DFT results

PBE run on TaNb₂C₃ [Immm], (001)-oriented surface, 9.5 Å thick film finished: WF = 3.78 eV
PBE run on PdNiGe₂ [Pmn2₁], (100)-oriented surface, 5.3 Å thick film finished: WF = 4.36 eV
PBE run on PdNiSi₂ [Pmn2₁], (100)-oriented surface, 8.5 Å thick film finished: WF = 4.70 eV
PBE run on Nb₂WCN₂ [P3m1], (11-20)-oriented surface, 5.9 Å thick film finished: WF = 4.18 eV